Simulation summary

DD-RSH-CAM run on Ga3AlP4 (P-43m), Ru on Ga's site, an ordered alloy finished: shortest Ru–P separation, defect charge +1 = 2.26 Å, Ru off-site displacement, q = +1 = 0.01 Å, shortest Ru–P separation, defect charge 0 = 2.28 Å, Ru off-site displacement, q = 0 = 0.11 Å, shortest Ru–P separation, defect charge -1 = 2.31 Å, Ru off-site displacement, q = -1 = 0.00 Å